| Formula | Space group | System | Theory | Remark | Result |
|---|---|---|---|---|---|
| HfZrSe$_2$Te$_2$ | #156 | In$_{Zr}$ (site 1 of 2), 1/6 substitution | r2SCAN+D3(BJ) | - | N(E) within ~0.4 eV of E$_F$ 0.184 states/eV per atom |
| Sc$_{25}$Cd$_2$N$_{27}$ | #71 | dopants close together | r2SCAN | - | N(E) within ~0.4 eV of E$_F$ 0.207 states/eV per atom; pair association energy (negative favors association) 0.066 eV |
| SrIrIn$_6$ | #51 | - | HSE06 | - | N(E) within ~0.4 eV of E$_F$ 0.254 states/eV per atom |
| ZrTa$_3$Nb$_4$ | #123 | V$_{Ta}^{0}$ (site 2 of 3), 32-site supercell | PBEsol | - | N(E) within ~0.4 eV of E$_F$ 1.294 states/eV per atom |
| Ba$_4$Ir$_2$O$_9$ | #164 | Cl$_{O}$ (5-fold site), 1/18 substitution | HSE06 | - | N(E) within ~0.4 eV of E$_F$ 0.069 states/eV per atom; spin polarisation near the Fermi level -81.91 %; total spin magnetic moment of the cell 7 μ_B; maximum site-projected spin moment 0.994 μ_B |
| γ-TiAl | - | - | mBEEF | - | N(E) within ~0.4 eV of E$_F$ 0.790 states/eV per atom |
| Ca$_2$Pt$_7$GaP$_3$ | #119 | V$_{Pt}^{0}$ (site 3 of 4), 26-site supercell | HLE17 | - | N(E) within ~0.4 eV of E$_F$ 0.363 states/eV per atom |
| Ba$_2$IrCuO$_6$ | #87 | H$_{i}^{0}$, 30-site supercell | PBEsol | not the ground state | N(E) within ~0.4 eV of E$_F$ 0.523 states/eV per atom; spin polarisation near the Fermi level 15.69 %; total spin magnetic moment of the cell 9.234 μ_B; maximum site-projected spin moment 1.108 μ_B |
| La$_2$Sc$_2$Ge$_2$N | #139 | - | PBEsol | - | N(E) within ~0.4 eV of E$_F$ 0.636 states/eV per atom |
| W$_2$Mo$_7$Pt$_3$ | #6 | Ta$_{W}$ (site 2 of 2), 1/4 substitution | HSE06 | - | N(E) within ~0.4 eV of E$_F$ 0.651 states/eV per atom |
| IrCo$_6$Ni$_5$ | #65 | V$_{Co}^{0}$ (next to 4 Co, 1 Ir and 7 Ni), 36-site supercell | r2SCAN | - | N(E) within ~0.4 eV of E$_F$ 0.881 states/eV per atom; spin polarisation near the Fermi level -63.92 %; total spin magnetic moment of the cell 45.98 μ_B; maximum site-projected spin moment 2.075 μ_B |
| Re$_2$VSe$_5$Te | #8 | - | rev-vdW-DF2 | - | N(E) within ~0.4 eV of E$_F$ 0.434 states/eV per atom |
| Ba2ScP2 | C2/c | C substituting for P, 1 in 12 | HSE06 | - | N(E) within ~0.4 eV of E$_F$ 0.492 states/eV per atom |
| Sr$_4$SbAs | #123 | Ba$_{Sr}$, 1/16 substitution | HSE06 | - | N(E) within ~0.4 eV of E$_F$ 0.426 states/eV per atom |
| Zr15TaAu4C8As4 | P3m1 | - | PBEsol | - | N(E) within ~0.4 eV of E$_F$ 0.543 states/eV per atom |
| CaRhSb$_2$ | #160 | Bi$_{Sb}$ (site 2 of 2), 1/16 substitution | LDA | - | N(E) within ~0.4 eV of E$_F$ 0.426 states/eV per atom |
| CrPd$_6$Sn | #123 | Pd$_{Cr}^{0}$, 32-site supercell | mBEEF | - | N(E) within ~0.4 eV of E$_F$ 0.928 states/eV per atom; spin polarisation near the Fermi level 21.81 %; total spin magnetic moment of the cell 10.48 μ_B; maximum site-projected spin moment 3.553 μ_B |
| La3Ru2Zn9 | C2/m | Ca substituting for La (17-fold site), 1 in 6 | HSE06 | - | N(E) within ~0.4 eV of E$_F$ 0.512 states/eV per atom |
| TaRu$_6$Al$_5$ | #12 | - | PBEsol | - | N(E) within ~0.4 eV of E$_F$ 0.649 states/eV per atom |
| Ti$_6$NbMoC$_4$ | #160 | Pb$_{Ti}$ (site 1 of 2), 1/12 substitution | r2SCAN | - | N(E) within ~0.4 eV of E$_F$ 0.643 states/eV per atom |
| Y$_6$GeTe$_3$Se$_2$ | #12 | - | r2SCAN | - | N(E) within ~0.4 eV of E$_F$ 0.394 states/eV per atom |
| Y$_4$Pd$_3$Cu | #25 | Pd$_{i}^{0}$, 32-site supercell | PBEsol | - | N(E) within ~0.4 eV of E$_F$ 0.665 states/eV per atom |
| CaIn$_2$Ge$_2$ | #164 | - | TM | - | N(E) within ~0.4 eV of E$_F$ 0.143 states/eV per atom |
| TiSnTaS6 | Cm | neutral S interstitial, 27-atom cell | v2-sregTM | - | N(E) within ~0.4 eV of E$_F$ 0.362 states/eV per atom |
| AgCo$_4$MnTe$_8$ | #216 | - | PBEsol | - | N(E) within ~0.4 eV of E$_F$ 0.427 states/eV per atom; spin polarisation near the Fermi level -4.96 %; maximum site-projected spin moment 3.501 μ_B |
| MnFe$_2$Pt$_2$Ni$_5$ | #12 | Pt$_{Ni}^{0}$ (next to 4 Fe, 3 Mn, 4 Ni and 1 Pt), 30-site supercell | HSE06 | - | N(E) within ~0.4 eV of E$_F$ 0.284 states/eV per atom; spin polarisation near the Fermi level -33.25 %; total spin magnetic moment of the cell 45.86 μ_B; maximum site-projected spin moment 3.934 μ_B |
| WSn3S5Se3 | Cm | As substituting for S (site 1 of 3), 1 in 10 | PBEsol | doubtful: the cell isn't fully relaxed | N(E) within ~0.4 eV of E$_F$ 0.388 states/eV per atom |
| Ti4Nb3VN8 | Cm | Zr substituting for Ti (site 3 of 4), 1 in 12 | HSE06 | - | N(E) within ~0.4 eV of E$_F$ 0.269 states/eV per atom |
| LaCu$_7$O$_{12}$ | #204 | La$_{Cu}^{0}$ (6-fold site), 40-site supercell | PBEsol | - | N(E) within ~0.4 eV of E$_F$ 0.354 states/eV per atom |
| Y$_2$CuAl$_3$ | #156 | Ni$_{Cu}$, 1/4 substitution | r2SCAN | - | N(E) within ~0.4 eV of E$_F$ 0.515 states/eV per atom |
| Y$_3$BiTe$_2$ | #12 | La$_{Y}$ (site 2 of 2), 1/15 substitution | PBEsol | - | N(E) within ~0.4 eV of E$_F$ 0.465 states/eV per atom |
| V$_2$PdAuS$_4$ | #164 | - | rev-vdW-DF2 | - | N(E) within ~0.4 eV of E$_F$ 0.397 states/eV per atom |